First-principles data

Compound	Symmetry	System	Functional	Remark	Result	experiment
Mn9PtNi2	P4/mmm	-	PET-OMat-S (machine-learned potential)	not the ground state	min. optical phonon freq. at Γ (imag. as negative) 95.14 cm-1	-
ZrGeO4	R-3m	-	MACE-MPA-0 (machine-learned potential)	doubtful: it relaxed to a cell whose proportions differ from the given one's by over 8%	min. optical phonon freq. at Γ (imag. as negative) -133.1 cm-1	-
H2CdO2	-	nanosheet	PET-OMat-S (machine-learned potential)	-	min. optical phonon freq. at Γ (imag. as negative) 205.6 cm-1	-
ZnSnO2	P4mm	-	LDA	-	min. optical phonon freq. at Γ (imag. as negative) 153.8 cm-1	-
NiAg2	I4/mmm	-	EAM (force field)	-	min. optical phonon freq. at Γ (imag. as negative) 98.17 cm-1	-
Ba2ZnH6	I4/mmm	-	PBEsol	-	min. optical phonon freq. at Γ (imag. as negative) -221.4 cm-1	-
CdZnTe2	P-4m2	-	PBE	-	min. optical phonon freq. at Γ (imag. as negative) 40.57 cm-1	-
TiSi	Cmmm	-0.5% biaxial strain in the (010) plane	PBE	-	min. optical phonon freq. at Γ (imag. as negative) 113.7 cm-1	-
GaAlAs2	P3m1	biaxial ε_∥ = -2%, (0001) plane	GFN1-xTB (tight binding)	-	min. optical phonon freq. at Γ (imag. as negative) 40.06 cm-1	-
Al4As3Sb	R3m	biaxial ε_∥ = +2%, (0001) plane	PET-OMAD-S (machine-learned potential)	-	min. optical phonon freq. at Γ (imag. as negative) 48.18 cm-1	-
rhombohedral KO3I	-	-	PBE	-	min. optical phonon freq. at Γ (imag. as negative) 83.42 cm-1; one-third of the trace of the high-frequency dielectric tensor 3.504; orientationally averaged refractive index in the long-wavelength limit 1.872; birefringence n_∥ − n_⊥ relative to the optic axis -0.134	KO3I (triclinic, P1): refractive index 1.828 (single crystal, at 500 nm, middle principal value)
Ga8As7P	P3m1	biaxial ε_∥ = -1.6%, (0001) plane	PET-MAD-S 1.6+D3(BJ) (machine-learned potential)	-	min. optical phonon freq. at Γ (imag. as negative) 31.00 cm-1	-
ScAl5N6	R3	-	PBE	-	min. optical phonon freq. at Γ (imag. as negative) 183.2 cm-1; one-third of the trace of the high-frequency dielectric tensor 5.009; orientationally averaged refractive index in the long-wavelength limit 2.238; birefringence n_∥ − n_⊥ relative to the optic axis 0.062	-
Pt3S2Se4	C2/m	-2.4% equibiaxial strain in (001), other strain components zero	PET-MAD-S 1.6+D3(BJ) (machine-learned potential)	doubtful: it relaxed to a cell whose proportions differ from the given one's by over 8%	min. optical phonon freq. at Γ (imag. as negative) 86.67 cm-1	-
AlB4P5	Cm	-	PET-OMat-S (machine-learned potential)	-	min. optical phonon freq. at Γ (imag. as negative) 138.9 cm-1	-
Nb3InN4	Pm-3m	-	MACE-MPA-0 (machine-learned potential)	-	min. optical phonon freq. at Γ (imag. as negative) -151.6 cm-1	-
cubic perovskite lanthanum aluminium oxide	-	biaxial ε_∥ = +1.6%, (001) plane	PBE	-	min. optical phonon freq. at Γ (imag. as negative) 118.7 cm-1	-
β-Y2Si2O7	C2/m	-	MACE-MPA-0 (machine-learned potential)	-	min. optical phonon freq. at Γ (imag. as negative) 111.8 cm-1	-
Pd8PI	P-4	-	PET-MAD-S 1.6 (machine-learned potential)	-	min. optical phonon freq. at Γ (imag. as negative) 47.23 cm-1	-
AlBN2	P3m1	P = 8 GPa	AM05	-	min. optical phonon freq. at Γ (imag. as negative) 300.6 cm-1; one-third of the trace of the high-frequency dielectric tensor 4.883	-
CaPbTi2O5Te	Amm2	-	SevenNet-l3i5 (machine-learned potential)	-	min. optical phonon freq. at Γ (imag. as negative) 39.90 cm-1	-
tetra-auricupride (AuCu)	-	-	LDA	-	min. optical phonon freq. at Γ (imag. as negative) 147.5 cm-1	-
ScGa2AlO6	Cm	-	MACE-MPA-0+D3(BJ) (machine-learned potential)	-	min. optical phonon freq. at Γ (imag. as negative) 53.70 cm-1	-
hcp Li	P63/mmc	+1.2% biaxial strain in the (11-20) plane	optB88-vdW	-	min. optical phonon freq. at Γ (imag. as negative) 116.1 cm-1	-